Simulation summary

At the transition-state theory on r²SCAN+rVV10 level, the reaction [C6H9]* + RuO4 → [C6H9]O2RuO2* at a full inhibitor layer of 1-hexyne (bound by BuCCH → C6H9* + ½ H2; 5.6 per nm²) on bare TiN(100) slab (1.78 nm² cell, gas at 10 Pa) (remark: not checked against measurements; from a constrained structure, not a true saddle; its electronic state is in doubt; other bonds change too; the rate leaves out the wait in a deeper state, so may be far too fast; the top may be a constrained point on the way into the layer; with estimated vibrations) shows a log10(k<sub>rev</sub>/s⁻¹) at 250 °C of -42.9 and a log10 of the fraction of impinging molecules that react at 250 °C of 0.0.
At the transition-state theory on rev-vdW-DF2//r²SCAN+rVV10 level, the reaction [C4H9S]* + SiH2I2 → I* + [C4H9S]SiH2I* at a full inhibitor layer of butanethiol (bound by BuSH → C4H9S* + ½ H2; 6.1 per nm²), less one molecule per cell, on W(110) (clean surface) (1.48 nm² cell, gas at 10 Pa) (remark: not checked against measurements; a product has no bond to the surface, and might desorb; from a constrained structure, not a true saddle; other bonds change too; the reference layer relaxed to a lower form; the top may be a constrained point on the way into the layer; with estimated vibrations) shows a log10(k<sub>rev</sub>/s⁻¹) at 400 °C of -3.6.
At the transition-state theory on optB88-vdW//r²SCAN+rVV10 level, the reaction MoO2Br* + H2 → MoHO2* + HBr on hydroxylated monoclinic ZrO<sub>2</sub>(-111), with 4.5 bridging OH per nm², carrying the product of O-H* + MoO<sub>2</sub>Br<sub>2</sub> → O-MoO<sub>2</sub>Br* + HBr (1.33 nm² cell, gas at 10 Pa) (remark: not checked against measurements; the reference surface relaxed to a lower form) shows a log10(k<sub>rev</sub>/s⁻¹) at 250 °C of 11.8 and a log10 of the fraction of impinging molecules that react at 250 °C of -17.7.
According to transition-state theory on ωB97M-V//r²SCAN+rVV10, the reaction O-H* + HfCl4 → O-HfCl3* + HCl at a full inhibitor layer of pinacolborane (bound by HBpin + H* → BC6H12O2* + H2; 3.3 per nm²), less one molecule per cell, on amorphous HfO2 with 6.7 OH per nm² (1.19 nm² cell, gas at 10 Pa) (remark: not checked against measurements; from a constrained structure, not a true saddle; one patch of a glass that a learned potential made; the rate leaves out the wait in a deeper state, so may be far too fast; the top may be a constrained point on the way into the layer; with estimated vibrations) has a log10(k<sub>rev</sub>/s⁻¹) at 250 °C of 8.5 and a log10 of the fraction of impinging molecules that react at 250 °C of 0.0.